| formula | case | theory | remark | result |
|---|---|---|---|---|
| SiH3CH3* → SiH2CH3* + H* on the Si-terminated NbSi2(10-12) surface | - | optB88-vdW//rev-vdW-DF2 | the same calculation in rev-vdW-DF2 missed its lab check | activation barrier from the adsorbed reactant 0.05 eV; energy of the transition state relative to the gas-phase reactant -0.65 eV |
| gaseous TeH(NHMe) | name: hydrido(methylamido)tellurium | CCSD(T)//ωB97X-D3(BJ) | not checked against measurements | vertical ionization energy 8.51 eV; adiabatic ionization energy 7.83 eV; adiabatic electron affinity (the anion is in loosely held pieces) 0.48 eV; anion vertical detachment energy (the anion is in loosely held pieces) 2.37 eV |
| fcc Cu Σ3(112)[1-10] symmetrical tilt grain boundary with Mn solute | replacing the least crowded copper atom, one solute atom for every 0.63 nm² | r²SCAN | this method missed its lab check | segregation energy from a substitutional site in bulk Cu (negative if bound) -0.15 eV |
| +2 charge state of a peroxide created by self-trapping of holes in a-In-Zn-O (In-to-Zn ratio of 5 to 1) | in the few-Å vicinity of a VBM O atom, initially threefold coordinated (Zn 1.90 Å, In 2.09 Å, In 2.22 Å) | DD-PBE0 | a learned potential made the glass; not checked against measurements, and a related check on crystals missed; a single hole may be bound too weakly; one site in one model | effective correlation energy U -0.92 eV |